Computed values

formula, symmetry, expt., theory, result
NaCaVO4, Cmcm, -, r2SCAN, conduction-band effective mass 4.30 m_e
Ti5FeIr6, Immm, -, r2SCAN, ρλ figure of merit along the worst transport axis 43.8 ×10⁻¹⁶ Ω m²; degree of spin polarization of the current 26 %
GaCa3As3, Pnma, -, r2SCAN, bulk modulus B_0 50 GPa
SnSbBS4, P21, -, GW (G0W0 from r2SCAN), computed E_g 2.61 eV
RhEuSr2O6, P21/c, -, r2SCAN, mean atomic volume 13.9 Å³ per atom
α-Al2O3, R-3c, band gap = 9.0 eV (sapphire), GW (G0W0 from r2SCAN), computed minimum direct energy gap 9.64 eV; Z_VBM 0.82; spectral weight of the quasiparticle peak at the CBM 0.86
CdNiTe2O6, P1, -, r2SCAN+U shifted to the HSE06 gap, long-wavelength refractive index 2.16; ε_inf 4.65; 589 nm refractive index 2.23; static electronic birefringence 0.083; birefringence at 589 nm 0.101; Abbe's number 21
Rb3K(CO3)2, P-3m1, -, r2SCAN, K-site V_zz 0.54 ×10²¹ V/m²; potassium electric field gradient (EFG) asymmetry parameter 0.00; absolute value of the nuclear quadrupole coupling constant of potassium 0.783 MHz; highest K NQR frequency 0.392 MHz; C-site V_zz 3.09 ×10²¹ V/m²; carbon electric field gradient (EFG) asymmetry parameter 0.00
CuDy3GeS7, P63, -, r2SCAN, Cu-site V_zz 9.23 ×10²¹ V/m²; copper electric field gradient (EFG) asymmetry parameter 0.00; absolute value of the nuclear quadrupole coupling constant of copper 49.1 MHz; highest Cu NQR frequency 24.5 MHz; Ge-site V_zz -1.92 ×10²¹ V/m²; germanium electric field gradient (EFG) asymmetry parameter 0.00
CeNa3Cs4F12, Im-3m, -, r2SCAN, density of states at the Fermi level 0.60 per eV per atom
Sr4SCl6, P42/nmc, -, r2SCAN+rVV10, mean Bader atomic volume of strontium 19.1 Å3; mean Bader atomic volume of sulfur 43.9 Å3; mean Bader atomic volume of chlorine 33.7 Å3
C7H5F2NO2, P212121, -, r2SCAN+rVV10 shifted to the HSE06 gap, long-wavelength refractive index 1.73; ε_inf 3.00; 589 nm refractive index 1.78; static electronic birefringence 0.046; birefringence at 589 nm 0.053; Abbe's number 23